Formula & Symmetry & Case & Method & Mean nearest-neighbor separation [Å] & d_avg (As site to first-shell neighbours) [Å] \\
\hline
In4BAs5 & R3m & lattice fixed to that of In4BSb5 & r²SCAN & 2.635 & 2.743 \\